Simulation summary

Fe5(PO4)4 (space group P-1) by r²SCAN+U => average QTAIM charge of Fe 1.73 e, average QTAIM charge of P 3.89 e, average QTAIM charge of O -1.51 e
ScZrCu3 (space group C2/m) by r2SCAN => absorption cross section per unit volume of a small sphere in water from 400 to 700 nm 17 μm²/μm³, absorption cross section per unit volume of a small sphere in water from 700 to 1350 nm 4.7 μm²/μm³
Ag2MnGeS4 (space group Pna21) by r2SCAN => E_form -0.52 eV atom⁻¹
Mg4CdS5 (space group P3m1) by r²SCAN shifted to the HSE06 gap => long-wavelength index of refraction 2.02, optical permittivity ε_opt 4.09, index of refraction at 589 nm 2.09, optical anisotropy Δn in the long-wavelength limit 0.017, Δn(589 nm) 0.018, Abbe no. 20
HoCo6Ge6 (space group P6/mmm) by r2SCAN => ⟨V_Bader⟩(Ho) 14.0 Å^3, ⟨V_Bader⟩(Co) 11.5 Å^3, ⟨V_Bader⟩(Ge) 14.9 Å^3
RbCeCoF6 (space group Imma) by r²SCAN+U shifted to the HSE06 gap => refractive index for 589 nm light polarised parallel to the a-axis 1.49, n_b(589 nm) 1.49, index of refraction along c at a wavelength of 589 nm 1.48
SnGe2As4 (space group P-42m) by r²SCAN+rVV10 => zz component of the Sn electric-field-gradient tensor in its principal axis system -0.66 ×10²¹ V/m², (V_xx − V_yy)/V_zz at the Sn site 0.00, zz component of the Ge electric-field-gradient tensor in its principal axis system -0.43 ×10²¹ V/m², (V_xx − V_yy)/V_zz at the Ge site 0.26, unsigned quadrupole coupling constant (QCC) of Ge 2.06 MHz, frequency of the uppermost Ge NQR line 0.341 MHz
InHfS2 (space group R-3m) by r2SCAN => shortest Hf–S distance 2.54 angstrom, shortest In–S distance 2.99 angstrom
3C-elemental silver by r2SCAN => absorptive part of the interband relative permittivity at 0.5 eV 0.00, absorptive part of the interband relative permittivity at 0.75 eV 0.00, absorptive part of the interband relative permittivity at 1 eV 0.00, absorptive part of the interband relative permittivity at 1.25 eV 0.00, absorptive part of the interband relative permittivity at 1.5 eV 0.00, absorptive part of the interband relative permittivity at 2 eV 0.00
Sr2MgBiSb (space group Cmc21) by r²SCAN shifted to the HSE06 gap+SOC => refractive index for 589 nm light polarised parallel to the a-axis 4.13, n_b(589 nm) 4.13, index of refraction along c at a wavelength of 589 nm 3.98
AgGa3 (space group Pmm2) by r2SCAN => electron occupation of the 4d subshell per silver atom 9.8, Ag 4d-band center vs. E_F (occupied states) -5.35 eV, electron occupation of the 4s subshell per gallium atom 1.2, Ga 4s-band center vs. E_F (occupied states) -5.83 eV, electron occupation of the 4p subshell per gallium atom 2.0, Ga 4p-band center vs. E_F (occupied states) -4.10 eV
K(HF)(H2PO4) (space group P21/c) by r2SCAN => average QTAIM charge of K 0.91 e, average QTAIM charge of H 0.68 e, average QTAIM charge of P 3.87 e, average QTAIM charge of O -1.51 e, average QTAIM charge of F -0.80 e
CaPt4Zn4 (space group P42/nmc) by r2SCAN => absorption cross section per unit volume of a small sphere in water from 400 to 700 nm 20 μm²/μm³, absorption cross section per unit volume of a small sphere in water from 700 to 1350 nm 5.4 μm²/μm³
cubic ZrO2 (space group Fm-3m) by r2SCAN => density of states effective mass for electrons 1.7 m_0, N_C (300 K) 5.7e+19 per cm³, ΔE to next CB 0.00 eV, hole effective mass 0.73 m_0, hole density-of-states effective mass 2.9 m_0, effective density of states in the valence band at 300 K 1.2e+20 per cm³
SrCu2Al5 (space group Immm) by r2SCAN => unsigned quadrupole coupling constant (QCC) of Cu 2.73 MHz, frequency of the uppermost Cu NQR line 1.37 MHz
C14H14O4 (space group P21) by r²SCAN+rVV10 => average QTAIM charge of C 0.27 e, average QTAIM charge of H 0.06 e, average QTAIM charge of O -1.16 e